DFT results

| crystal | symmetry | system | method | remark | electron affinity (EA) [eV] |
|---|---|---|---|---|---|
| Sr6GeO8 | Fm-3m | (100) surface, ending in O over Sr4O2, from the bulk band edges | r²SCAN | - | 1.6 |
| Pr$_{3}$SbO$_{7}$(201) surface | Cmcm | terminated by O (out of PrO$_{2}$), with O (out of PrO$_{2}$), PrSbO (out of PrSbO$_{2}$) and PrO$_{2}$ beneath, from the bulk band edges | r²SCAN | 4f levels left out | 3.3 |
| LiCuVO4 | Imma | (001) surface, ending in half a plane of Li over 2 O, from the bulk band edges | HSE | - | 4.5 |
| In$_{3}$Ru(111) surface | P4$_{2}$/mnm | terminated by 2 In, with Ru beneath, from the bulk band edges | r²SCAN | - | 3.9 |
| orthorhombic YFeO3 | Pnma | (121) surface, ending in O over 2 O, O and O, from the bulk band edges | r²SCAN+U | - | 3.8 |
| CuC$_{2}$NH$_{2}$Br(1$\bar{1}$0) surface | P$\bar{1}$ | H-terminated, with H beneath, from the bulk band edges | r²SCAN+rVV10 | - | 3.7 |
| Ho3GaO6 | Cmc21 | (110) surface, ending in O over Ho, from the bulk band edges | HSE | 4f levels left out | 1.0 |
| AgRb$_{2}$AsS$_{4}$(010) surface | P$\bar{1}$ | Rb-terminated, with S beneath, from the bulk band edges | HSE | - | 1.9 |
| Sr2Sn(Se4)(OH)6·6H2O | P-1 | (1-10) surface, ending in H (out of OH3) over O, H, Sr, OH2 (out of OH3) and 2 O, from the bulk band edges | HSE | - | 3.5 |
| monoclinic CoBa$_{2}$Si$_{2}$O$_{7}$(110) surface | - | O-terminated, with O and Si beneath, from the bulk band edges | r²SCAN+U | - | 1.4 |
| AgSnO(PO4) | C2/c | (110) surface, ending in Ag over O and OP, from the bulk band edges | HSE | - | 3.7 |
| AuPdF$_{5}$(010) surface | P$\bar{1}$ | terminated by a half-occupied layer of Au, with F beneath, from the bulk band edges | HSE | - | 6.0 |
| IrSnCuS$_{4}$(100) surface | Imma | terminated by a half-occupied layer of Sn, with S beneath, from the bulk band edges | r²SCAN | - | 4.3 |
| BaP$_{2}$(10$\bar{1}$) surface | P2$_{1}$/c | terminated by a half-occupied layer of Ba, with Ba and P beneath, from the bulk band edges | HSE | - | 2.5 |
| GaAl4P5 | Imm2 | (100) surface, ending in GaAl4P5 over GaAl4P5, from the bulk band edges | r²SCAN | - | 4.0 |
| silver tetrachloroaurate (AgAuCl$_{4}$) | C2/c | (100) surface plane, Cl-terminated, with Cl and AgAu beneath, from the bulk band edges | r²SCAN+rVV10 | - | 6.2 |